formula, symmetry, case, functional, remark, a_iso(¹⁷O) [MHz], ¹⁷O axial hyperfine parameter b with A∥ = a + 2b [MHz], CQ(¹⁷O) [MHz], electric field gradient asymmetry parameter, spin density integrated over the atom's Voronoi cell [electrons], site-projected net spin of s character (PAW sphere) [electrons]
alpha-quartz SiO2, No. 154, "yttrium dopant on a silicon site, charge +1, spin 1, about C1 symmetry, nucleus: O with 1 Si at 1.66 Å, with the most spin", HSE06, "a lower, rearranged state exists", -26.3, -66.6, -15.2, 0.53, 0.935, 0.013
monoclinic HfO2, -, "lanthanum dopant on a hafnium site, charge +2, spin 3/2, about C1 symmetry, nucleus: O with 2 Hf at 2.05 to 2.22 Å, 1 O at 2.31 Å and 1 La at 2.35 Å, 5.96 Å from the atom with the most spin, mean of 2 alike", HSE06, "a lower, rearranged state exists", -20.2, -27.2, -8.70, 0.20, 0.506, 0.011